Computed values

BaCa2S3 (Immm)
functional: evGW@r²SCAN
computed band gap: 4.44 eV